First-principles data

crystal; system; method; remark; cell parameter a [Å]; c lattice parameter [Å]
layered hexagonal GaN alloyed with Mg and Zr (8.33% and 8.33% of the cation sublattice, respectively), flat layers imposed; clamped to the wurtzite phase's (0001) plane at -2% biaxial strain, one quasi-random Ga40Mg4Zr4N48 cell; DFT-r2SCAN; not checked against measurements; 3.174; 5.289